According to DFT (PBEsol), zirconium tin carbide MAX phase (P63/mmc, #194) has a relative temperature coefficient of the electron-phonon resistivity, d(ln ρ)/dT, at room temperature of 0.39 % per K.
At the DFT (PBEsol) level, La2CCl (R-3m, #166) shows a relative temperature coefficient of the electron-phonon resistivity, d(ln ρ)/dT, at room temperature of 0.38 % per K.